compound & space group & theory & remark & alloy formation enthalpy from the P31m parent compounds TaNbN and TaZrN [meV/atom] \\
\hline
Ta₃ZrNb₂N₃ & Cm, monoclinic & DFT (PBE) & doubtful: it includes the strain energy of another functional's geometry & -10.08 \\